Calculated properties

With ωB97M(2) with measured sublimation enthalpies, we obtain for the reaction TaF5(g) + 5 [Al(CH3)2Cl]2(g) → Ta(s) + 5 Al(CH3)2F(g) + 5 Al(CH3)Cl2(g) + 5 CH3(g) (remark: the same calculation in ωB97M-V missed its lab check) an enthalpy of reaction at 298 K of 14.22 eV.
With rev-vdW-DF2//r2SCAN+rVV10, we obtain for the reaction O-H* + HfCp(NMe2)3 → O-Hf(C5H5)(NMe2)2* + HNMe2 (HfCp(NMe2)3 = (cyclopentadienyl)tris(dimethylamido)hafnium) on methylated amorphous SiO2 (a model of SiOCH), with 2.8 Si-CH3 and 1.4 OH per nm² (1.45 nm² cell) (remark: not checked against measurements; one patch of a glass that a learned potential made; the slab may have a lower form) a final-state energy with products adsorbed, relative to reactants at infinite separation of -1.89 eV, an overall energy change of reaction from isolated reactants to isolated products of -1.42 eV and a product desorption energy of 0.47 eV.
With DFT (r2SCAN), we obtain for an O atom (bonded to 1 In, 1 Ga and 1 Zn; 2.75 Å from the defect) at interstitial H (charge -1; as H on metal; nearest metals Ga at 1.6 Å, In at 2.4 Å, Zn at 2.9 Å, Ga at 2.9 Å and Ga at 3.0 Å) in a-In–Ga–Zn–O with cation ratio In:Ga:Zn = 1:3:6 (remark: such values missed their lab check; a learned potential made the glass; usually not the lowest form at this charge) a C_Q(¹⁷O) of 5.21 MHz and an EFG tensor asymmetry of 0.55.
With scalar-relativistic r2SCAN, we obtain for an isolated system of one neutral titanium atom and one neutral rhenium atom (lowest electronic state found, interaction energy divided by the bare nuclear Coulomb repulsion) (remark: not checked against measurements) an interatomic screening function at 0.3 Å separation of 0.117, an interatomic screening function at 0.35 Å separation of 0.0910, an interatomic screening function at 0.4 Å separation of 0.0710, an interatomic screening function at 0.45 Å separation of 0.0558, an interatomic screening function at 0.5 Å separation of 0.0444 and an interatomic screening function at 0.6 Å separation of 0.0291.